DFT results

ordered In0.2Al0.8N (Imm2, orthorhombic), neutral vacant nitrogen site (Va_N) (next to 2 Al and 2 In), 50-atom cell by PBEsol -> net spin magnetization integrated over the cell 1 μ_B, highest spin moment of any atom 0.039 μ_B
BaMgTe2O7 (Ama2, orthorhombic), bismuth dopant on a tellurium site (Bi_Te) (4-fold site), 1 in 12 by MS1 -> net spin magnetization integrated over the cell 1 μ_B, highest spin moment of any atom 0.159 μ_B
MgBe2N2 (P-3m1), neutral N vacancy, 45-atom cell by r2SCAN -> net spin magnetization integrated over the cell 1 μ_B, highest spin moment of any atom 0.077 μ_B
vanadium pentoxide (P-1, triclinic), lutetium dopant on a vanadium site (Lu_V) (5-fold site), 1 in 8 by rVV10 (remark: doubtful) -> net spin magnetization integrated over the cell 2 μ_B
beta-MgMoO4 (C2/m), P substituting for Mg (site 1 of 2), 25% P by PBEsol -> net spin magnetization integrated over the cell 1 μ_B
VPO4F (C2/c, monoclinic), titanium dopant on a vanadium site (Ti_V), 1 in 4 by Hartree-Fock -> net spin magnetization integrated over the cell 3 μ_B, highest spin moment of any atom 1.005 μ_B
SrBi2O6 (P-31m), Zn substituting for Bi, 1 in 6 by PBEsol -> net spin magnetization integrated over the cell 3 μ_B, highest spin moment of any atom 0.348 μ_B
ordered Ga0.4Al0.6P0.4Sb0.6 (R3m, rhombohedral), neutral vacant gallium site (Va_Ga) (site 1 of 2), 40-atom cell by GAM (remark: doubtful: the moment doesn't fit the electron count, so bands are partly filled on this k-mesh) -> net spin magnetization integrated over the cell 0.776 μ_B, highest spin moment of any atom 0.200 μ_B